Calculated properties

Compound, Symmetry, Method, Y 4d orbital occupancy per atom, P 3p orbital occupancy per atom, S 3p orbital occupancy per atom, Occupied S 3p band centre relative to the VBM [eV]
YPS, Pnma, DFT (r2SCAN), 1.9, 3.5, 4.7, -2.86